Simulation summary

Within r2SCAN+SOC, Hf3Ge2 in P63/mmc, hexagonal is found to have a density of states within about 0.2 eV of the Fermi level of 0.707 states/eV per atom.
Within PBEsol, PdCoOSe in R3m (-0.75% uniaxial strain along [0001]) is found to have a density of states within about 0.2 eV of the Fermi level of 0.677 states/eV per atom, a mean Fermi velocity of 2.065 10⁵ m/s, an energy relative to the unstrained cell of 0.570 meV/atom and a uniaxial stress, positive in tension of -2.182 GPa.
SnRh2Li in Fm-3m, cubic was studied in WC, where its density of states within about 0.2 eV of the Fermi level equals 0.304 states/eV per atom and its mean Fermi velocity equals 7.286 10⁵ m/s.
MoTiK2O6 in P4/mmm, tetragonal was studied in revTPSS, where its density of states within about 0.2 eV of the Fermi level equals 0.093 states/eV per atom.
Within PBE, SiSn in Pm-3m, cubic is found to have a density of states within about 0.2 eV of the Fermi level of 0.558 states/eV per atom, a mean Fermi velocity of 13.55 10⁵ m/s and an energy relative to the R-3m structure of 253.1 meV/atom.
NbZrSr2O6 in P4/mmm, tetragonal was studied in TPSS, where its density of states within about 0.2 eV of the Fermi level equals 0.216 states/eV per atom.
CuCoNb6 in Pm-3, cubic (uniaxially strained by +0.8% along [001]) was studied in revTPSS, where its density of states within about 0.2 eV of the Fermi level equals 0.964 states/eV per atom.
L12 Al3Y was studied in PBE, where its density of states within about 0.2 eV of the Fermi level equals 0.337 states/eV per atom, its mean Fermi velocity equals 7.340 10⁵ m/s, its shear modulus (Hill average) equals 59.82 GPa, its Young's modulus (Hill average) equals 141.9 GPa, its elastic constant C11 equals 152.9 GPa and its elastic constant C12 equals 36.64 GPa.